Calculated properties

MgTe (Imm2), neutral He interstitial, under +0.5% of biaxial strain in the (110) plane, 32-atom cell, Mg-rich by SevenNet-l3i5 (machine-learned potential) → defect formation enthalpy ΔH_f -0.01 eV
Mg14GaSn (P4/mmm), neutral Ga-on-Mg antisite defect (GaMg) (site 4 of 5), pure-element reservoirs, 32-atom supercell by LAK (remark: doubtful: it includes the strain energy of another functional's geometry) → defect formation enthalpy ΔH_f -0.10 eV
Cr8Co (I4/mmm), neutral N interstitial (N_i), Co-rich limit, 27-atom supercell by MACE-MPA-0 (machine-learned potential) → defect formation enthalpy ΔH_f -0.36 eV
CrAlSe3 (Cmc21), neutral Al monovacancy (VAl), pure-element reservoirs, 30-atom supercell by r2SCAN+rVV10 (remark: doubtful) → defect formation enthalpy ΔH_f 4.50 eV
CoSi4 (P3121), neutral Si monovacancy (VSi) (site 3 of 3), Si-rich limit, 30-atom supercell by LDA (remark: doubtful: it includes the strain energy of another functional's geometry) → defect formation enthalpy ΔH_f 1.80 eV
ZrCuAl2 (P4/mmm), neutral C interstitial, 32-atom cell, from the pure elements by HSE (remark: doubtful: it includes the strain energy of another functional's geometry) → defect formation enthalpy ΔH_f 0.75 eV
BaAu4In6 (P-6m2), neutral H interstitial (H_i), pure-element reservoirs, 33-atom supercell by PET-OMAD-S (machine-learned potential) → defect formation enthalpy ΔH_f 0.48 eV
Ti2TaMo6 (C2/m), neutral Ti monovacancy (VTi), pure-element reservoirs, 27-atom supercell by r²SCAN → defect formation enthalpy ΔH_f 3.24 eV
Sc2Se (P-3m1), neutral H interstitial (H_i), pure-element reservoirs, 27-atom supercell by HSE (remark: doubtful: it includes the strain energy of another functional's geometry) → defect formation enthalpy ΔH_f -1.31 eV
Sr2Au2Sb (C2/m), neutral Sb monovacancy (VSb), pure-element reservoirs, 30-atom supercell by GGA-PBEsol (remark: doubtful: it relaxed to a cell whose proportions differ from the given one's by over 8%) → defect formation enthalpy ΔH_f 2.07 eV
YCuIn5 (P4/mmm), neutral In-on-Cu antisite, 28-atom cell, from the pure elements by N12 (remark: doubtful: it includes the strain energy of another functional's geometry) → defect formation enthalpy ΔH_f 0.96 eV
K3BP2 (C2/c), neutral P monovacancy (VP), pure-element reservoirs, 24-atom supercell by SOGGA (remark: doubtful: it includes the strain energy of another functional's geometry) → defect formation enthalpy ΔH_f 3.35 eV